DFT results

TASK gives a near-interface Si vacancy, HfO2/SiO2 on (110) Si (4.4 Å into the Si from interface 4, the lower (110) face of Si against SiO2, at a site bonded to 4 Si) (remark: one site in one model; one charge is only metastable; the same calculation in HSE06 missed its lab check) a +2/+1 CTL with respect to the VBM of Si of -0.61 eV.
TASK predicts that the N_Si–H complex near the Si(001)/HfO2 interface (1.8 Å deep in Si, interface 1, top HfO2/Si(001) interface) (remark: one site in one model; one charge is only metastable; the passivant doesn't stay bonded at the defect; includes a wider rearrangement of the stack; the same calculation in HSE06 missed its lab check) has a +2/+1 CTL with respect to the VBM of Si of -0.17 eV.